compound & symmetry & system & theory & remark & result \\
\hline
amorphous phase of In-Ga-Zn-O with 2:3:1 cation stoichiometry & - & O atom (bonded to 2 In and 1 Ga; 3.92 Å from the defect) at interstitial H (charge -1; as H on metal; nearest metals In at 1.9 Å, In at 2.0 Å, Ga at 2.7 Å, In at 3.1 Å and Zn at 3.2 Å) & r2SCAN meta-GGA & such values missed their lab check; a learned potential made the glass; usually not the lowest form at this charge; includes a lasting rearrangement of the glass & C_Q (e²qQ/h) of ¹⁷O 4.86 MHz; EFG asymmetry parameter η 0.22 \\
monoclinic HfO2 & P21/c & Mg on Hf's site next to a vacancy of O, on the O site with 3 Hf neighbours at a mean 2.08 Å, net spin 1 μB at charge +1 and 0 μB at charge 0 & DD-r2SCAN & one charge is never the lowest (negative U); such barriers missed their lab check, and real ones can be far lower & ΔEb for electron capture, q = +1 (classical, from potential energy curves along the configuration coordinate) 2.47 eV \\
the reaction Zr(C2H4)I3* → ZrI3* + C2H4* on Al-terminated D023-ZrAl3(110) & - & - & RPBE//rev-vdW-DF2 & this method puts whole depositions too far uphill & reaction energy relative to isolated adsorbed species, without coadsorbate interactions 0.08 eV \\
reaction 5 Ti(C6H6)2(g) + 3/2 Si3H8(g) → Ti5Si3(s) + 10 C6H6(g) + 3 H2(g) + 3/2 SiH4(g) & - & - & r2SCAN+rVV10//rev-vdW-DF2 & this method missed its lab check, putting depositions too far uphill & ΔEel for the reaction -6.35 eV; ΔrG at 200 °C, pi = 1 bar for every gas -10.96 eV; ΔrG at 300 °C, pi = 1 bar for every gas -11.90 eV; ΔrG at 400 °C, pi = 1 bar for every gas -12.83 eV \\
hydrogen interstitial close to the amorphous ZrO2/amorphous Al2O3 interface & - & z = 0.3 Å into a-Al2O3 (z = 0 at interface 2), nearest bonded atoms 1 O at q = +1 and 2 Zr at q = -1 & TASK & one site in one model; a metastable level in HSE06; the H stays a proton, with its electrons on the stack's own atoms; the same calculation in HSE06 missed its lab check & +1/0 trap level above the valence band edge of amorphous ZrO2 4.34 eV; 0/-1 trap level above the valence band edge of amorphous ZrO2 1.70 eV \\
V_O–H complex near the o-Hf0.5Zr0.5O2(100)/a-SiO2 interface & - & in o-Hf0.5Zr0.5O2, 3.0 Å away from interface 1 & HSE06 hybrid DFT & one site in one model; a nearby site is lower; a lower state of another sort isn't counted; the passivant doesn't stay bonded at the defect; its depth differs with its charge; not checked against measurements & passivation reaction energy (negative if exothermic) exchanging atoms with H2 molecules, Fermi level at mid-gap of orthorhombic Hf0.5Zr0.5O2 -0.37 eV \\
corundum (alumina) & - & (Zn(Al)–V(Al)) defect complex, global-minimum configuration found for each charge state & r2SCAN meta-GGA & the supercell may bias an open shell's anisotropy; not checked against measurements & lowest principal value of the elastic dipole tensor for q = -2, EF = E_VBM (positive = expansive) 3.5 eV; middle eigenvalue of the elastic dipole tensor, charge state -2, EF at the valence band maximum (positive for lattice expansion) 18.4 eV; largest principal value of the elastic dipole tensor in charge state -2 with the Fermi level at the VBM (positive for lattice expansion) 19.9 eV \\
monoclinic gallium oxide & - & Br(O), charge +2, spin 1/2, on the O site with 3 Ga at a mean 1.91 Å, about C1 symmetry, nucleus: Ga with 4 O at 1.80 to 1.93 Å, 1.93 Å from the atom with the most spin & DD-PBE0 on HSE06 geometries & this charge is never the stable one & ⁶⁹Ga quadrupole coupling constant 31.6 MHz; atomic spin population (Voronoi partitioning) -0.007 electrons \\
aqueous-phase reaction of NH2O⁻ with SiH(SiH3)F-SiH3 (Si cluster model) that breaks the Si-Si bond & - & with 3 extra explicit water molecules and 1 M etchant, via an associative route other than the lowest route identified & DLPNO-CCSD(T)/CBS//B3LYP-D4 plus ωB97M-V/SMD solvation & this method missed its lab check; rough, as a constrained structure stands in for a saddle & maximum Gibbs energy rise from the reactants or any minimum to a later transition state at 25 °C 63.7 kJ mol⁻¹ \\
fourth transition state in the aqueous cleavage of the Ge-N bond of GeF3-NHGe(OH)3 (a cluster model of the oxidised surface of a nitride of Ge) by OH⁻ & - & 3 further explicit waters, etchant at 1 mol/L, associative path; at this point: 2 H transfers & ωB97M-V/SMD//B3LYP-D4 & - & Wiberg bond order (WBO) of the germanium–nitrogen bond to the leaving group 0.56; IAO atomic charge at the Ge centre 1.77 e; IAO charge on the leaving N -0.98 e \\
pre-reactive complex for the protonolysis reaction WCl5 + H2O2 → W(OOH)Cl4 + HCl in the gas phase & - & spin-1/2 state & r2SCAN-D4//ωB97X-D3(BJ) & not checked against measurements; strong spin-orbit coupling is left out & relative enthalpy at 298 K (vs. separated reactants) -65.2 kJ mol⁻¹ \\
3C-SiC & F-43m & Mo on Si's site, net spin 1 μB at charge +1 and 2 μB at charge 0 & HISS + one-dimensional multiphonon theory with HSE06 coupling & other routes probably dominate; such values missed their lab check badly, and real capture can be far faster & direct multiphonon-emission cross section for conduction-band electron capture at 300 K, q = +1 9.3e-24 cm² \\
boron nitride (BN) & F-43m & (La(B)–V(B)) defect complex, in the energetically most favorable arrangement on its migration route & HSE06 hybrid DFT & not checked against measurements & relaxation volume ΔV_rel of the -3 charge state, Fermi energy at the valence band edge 25.0 Å³; relaxation volume for q = -3, EF at the CBM 23.4 Å³ \\
clean Ru(0001) & - & C atom (bonded to 3 H and C; one of 8 alike) of intact adsorbed Hf(OiPr)4, adsorbed at an areal density of 0.63/nm² & r2SCAN+rVV10 & - & shortest C–H bond length 1.09 angstrom; maximum C–H bond length 1.10 angstrom; length of the C–C bond 1.52 angstrom; height h above the top non-H atom of the adsorbate-free slab 3.4 angstrom \\
clean Cu(100) & - & surface Cu atom (bonded to 8 Cu, and to C of the adsorbate; level with the adsorbate-free surface's top heavy atom; one of 4 alike) beside reacted W(CO)6 (split into C5O5W (on Cu) and CO (on Cu)), adsorbed at an areal density of 0.99/nm² & r2SCAN ΔSCF on r2SCAN+rVV10 geometries & its lab check passed, but had no case like this; other products may be lower & Cu 2p3/2 BE (vs. EF, one-point calibration to experiment) 932.90 eV; copper 2p3/2 core-electron binding energy shift (ΔCEBE) from the same level in the substrate 0.10 eV; initial-state component of the Cu 2p3/2 binding energy shift with respect to the substrate line 0.00 eV; Cu 2p3/2 final-state shift vs. the substrate line 0.10 eV \\
bare Ag(111) & - & gain peak (mostly the antisymmetric deformation of CH3 bonded to N) in the infrared difference spectrum (after less before, reacting groups only, field normal to the surface, 20 cm-1 line width) of the step SiMe3(NMe2) → SiMe3* + NMe2*, 1.2 nm² cell & r2SCAN+rVV10 & such values missed their lab check in r2SCAN+rVV10; the product may have lower forms & harmonic normal-mode frequency 1481 cm⁻¹ \\
an adlayer of CH3O on Al/Ru-terminated RuAl(110) & - & 1.01 nm² cell & RPBE//rev-vdW-DF2 & not checked against measurements; the surface itself rearranges & average formation energy per adsorbate at a coverage of 9.9 nm⁻², relative to gas-phase CH4, H2O and H2 1.51 eV; average formation energy per adsorbate at a coverage of 10.9 nm⁻², relative to gas-phase CH4, H2O and H2 1.67 eV; average formation energy per adsorbate at a coverage of 11.8 nm⁻², relative to gas-phase CH4, H2O and H2 1.84 eV \\
the gas-phase oxidative addition Co(CH2CHCH2)(CO)2 + SiH2Cl2 → Co(CH2CHCH2)(SiH2Cl)Cl(CO)2 & - & - & ωB97X-D3(BJ) & a species has a lower, rearranged form; the path may end in a higher isomer of the product & zero-point energy correction to the reaction enthalpy 8.4 kJ mol⁻¹ \\
interfacial Mn at coincident Ru(0001)/TiN(001) & - & 1 solute per 1.01 nm², 16:11 surface unit cell match, twist angle 4.3°, TiN strain 3.1% and -0.2% & RPBE & not checked against measurements; an idealized interface, with no sites tried inside the TiN & solute binding energy at the most stable site relative to a substitutional site in bulk Ru, negative if bound -0.38 eV \\
HfZrO4 & P21 & Er on Hf's site, an ordered alloy & DD-RSH-CAM & - & minimum Er–O interatomic distance in charge state +1 2.11 angstrom; Er dopant offset from the lattice site at q = +1 0.25 angstrom; minimum Er–O interatomic distance in charge state -1 2.17 angstrom; Er dopant offset from the lattice site at q = -1 0.05 angstrom \\
adsorbate-free cubic-phase TaN(100) with structural distortion & - & Co atom (bonded to 5 C; one of 2 alike) of intact adsorbed dicobalt hexacarbonyl tert-butylacetylene, adsorbed at an areal density of 0.65/nm² & r2SCAN ΔSCF on r2SCAN+rVV10 geometries & its lab check passed, but had no case like this; the thin slab distorts; the surface is metastable, as it has a lower form; a lower magnetic state wasn't used; partly dissociated, with a bond stretched by over 18%; the slab is probably too thin, so it may be 0.4 eV off; its calibration, in a metal, may not carry over; less sure for a transition metal in a compound & Co 2p3/2 BE (vs. EF, one-point calibration to experiment) 779.98 eV \\
IrAl & Pm-3m & Co on Al's site & RPBE on r2SCAN geometries & not checked against measurements & dissolution energy of Co with elemental bulk Co and Al as reference states 1.79 eV \\
the aqueous cleavage of the Ti-O bond of Ti(OH)3-OTi(OH)3 (a cluster model of TiO2) by HF2⁻ & - & 2 further explicit waters, etchant at 1 mol/L, a path on which the metal first binds the new group & B3LYP-D4/C-PCM & this method missed its lab check; the metal has fewer neighbors than in many solids, so may react far more easily than its film; the metal may hold too few waters; ωB97M-V's barriers on metals are below measured ones; forms with a further bridge, which can be much lower, were left out & free energy rise between the two structures that determine the ωB97M-V barrier (25 °C) 53.4 kJ mol⁻¹ \\
the gas-phase protolysis SiH3N(CH3)2 + CH3CH(CH3)OH → SiH2(N(CH3)2)(OCH(CH3)2) + H2 & - & - & transition-state theory with Eckart tunneling on PW6B95-D3(BJ)//ωB97X-D3(BJ) & the same calculation in ωB97M-V missed its lab check on rates & log10 of the bimolecular rate constant in cm³/(molecule·s) at 100 °C (high-pressure limit) -30.8; log10 of the bimolecular rate constant in cm³/(molecule·s) at 200 °C (high-pressure limit) -27.8; log10 of the bimolecular rate constant in cm³/(molecule·s) at 300 °C (high-pressure limit) -25.8; log10 of the bimolecular rate constant in cm³/(molecule·s) at 400 °C (high-pressure limit) -24.3 \\
wurtzite Al0.75Sc0.25N with Ca on 8.33% of the cation sites and Ti on 8.33% of the cation sites & - & stress-free, one quasi-random Al28Sc12Ti4Ca4N48 cell, lowest unconstrained path found for polarization reversal in 48 formula units & r2SCAN meta-GGA & not checked against measurements & ferroelectric switching barrier 59.2 meV per formula unit \\
regular Si-O bond near the interface of SiO2 on Si0.5Ge0.5(001) strained to Si & - & 0.8 Å into the amorphous SiO2 from interface 1, total charge 0, reaction: among the atoms of Si-O + H2O, a step that breaks O-H and forms Si-O, Si-O and O-H & r2SCAN meta-GGA & one path at one site in one model; a more direct path may be much lower; only H's modes are counted, with one too many at the saddle; not checked against measurements & zero-point energy contribution to the forward reaction barrier for hydrogen (¹H) -0.064 eV; zero-point energy of the transition state minus that of the reactant state, with deuterium -0.045 eV; ΔE_ZPE,rev (H) -0.058 eV; zero-point energy correction to the reverse barrier for deuterium -0.041 eV; ZPE correction to the reaction energy (H) -0.006 eV; zero-point energy contribution to ΔE of reaction, with deuterium -0.004 eV \\
bond scission in HCO* yielding CH* + O* on Si-terminated Mo3Si(110) after adsorption of an additional 17.7 Si atoms nm⁻² & - & surface cell area 1.35 nm² & RPBE//rev-vdW-DF2 & the surface itself rearranges; the search may have missed a lower arrangement of the layer & energy barrier for the surface reaction from the adsorbed initial state 0.59 eV; ETS(covered) − ETS(clean), both relative to the gas phase -0.19 eV \\
a-Ga-Zn-O (cation ratio Ga:Zn = 2:1) & - & Ga atom (neighbours O at 1.78, 1.87, 1.94 and 1.95 Å; nearest metal Ga at 2.84 Å; 3.63 Å from the defect) at an O vacancy (charge +2; the missing O was bonded to 3 Ga; nearest metals Ga at 2.3 Å, Ga at 2.4 Å, Ga at 2.7 Å, Zn at 2.9 Å and Ga at 3.1 Å) & r2SCAN meta-GGA & not checked against measurements; a learned potential made the glass; includes a lasting rearrangement of the glass; without the cell's charged background, about 0.2 eV higher per unit of positive charge; with the core hole its sign may differ & Ga 1s binding energy shift in the initial-state approximation, relative to the Ga mean in the pristine film 1.10 eV; initial-state ΔBE(Ga 1s) vs. the same atom without the defect 0.95 eV \\
clean MgO(100) & - & Si atom (bonded to 2 H and 2 N, and to O of the surface) of intact adsorbed SiH2(NHtBu)2, adsorbed at an areal density of 0.71/nm² & PBEsol ΔSCF on r2SCAN+rVV10 geometries & not checked against measurements & core-level Si 2p3/2 binding-energy shift (relative to Si bonded to 2 H and 2 N in gaseous SiH2(NHtBu)2) -0.80 eV \\
H2O* → OH* + H* on Ir(111) at a MeCp precoverage of 1.9 nm⁻² & - & surface cell area 1.61 nm² & rev-vdW-DF2 & not checked against measurements & reaction energy relative to isolated adsorbed species, without coadsorbate interactions 0.10 eV \\
bare wurtzite ZnO(10-10) & - & reaction H2 → H* + H* (dissociative adsorption), 1.34 nm² supercell & transition-state theory on RPBE//r2SCAN+rVV10 & r2SCAN+rVV10 missed its lab check on barriers & log10 of the barrier-crossing rate in s⁻¹ per vacant site from the gas phase at 100 °C and 1 Torr 0.1; log10 of the barrier-crossing rate in s⁻¹ per vacant site from the gas phase at 200 °C and 1 Torr 0.8; log10 of the barrier-crossing rate in s⁻¹ per vacant site from the gas phase at 300 °C and 1 Torr 1.2; log10 of the barrier-crossing rate in s⁻¹ per vacant site from the gas phase at 400 °C and 1 Torr 1.5 \\
β-Si3N4(0001) with 6.0 OH and 6.0 NH per nm² & - & recoil ejection of H from the surface, kick along the outward normal to the H atom, which has 1 H-N bond to the surface and lies 0.69 Å below the highest atom, 1.50 nm² cell at 0 K & r2SCAN molecular dynamics & not checked against measurements; from the kinematics of one elastic head-on hit from behind, so not a sputtering threshold & E_min for He ions to deliver the threshold recoil 8.19 eV; E_min for Ne ions to deliver the threshold recoil 29.0 eV; E_min for Ar ions to deliver the threshold recoil 54.8 eV; E_min for Kr ions to deliver the threshold recoil 112 eV; E_min for Xe ions to deliver the threshold recoil 174 eV; threshold electron energy for knock-on ejection 2.41 keV \\